DFT results

Calculations on atomic B on the Ru(10-10) surface (1.4 B atoms/nm², most stable site) with rev-vdW-DF2 yield a height of B above the clean surface's top atoms of 0.76 Å, a distance from B to the nearest Ru of 2.06 Å and a Bader charge of B of -0.05 e.
With rev-vdW-DF2, we obtain for subsurface boron occupying an interstitial position in Al-terminated NiAl(100) (1.5 B atoms/nm², most stable site up to 2.15 Å deep) (remark: a host atom moved far off its site; metastable, as a structure with a displaced host atom lies lower) a height of B above the clean surface's top atoms of -2.06 Å, a distance from B to the nearest Ni of 1.99 Å, a distance from B to the nearest Al of 2.13 Å and a Bader charge of B of -1.72 e.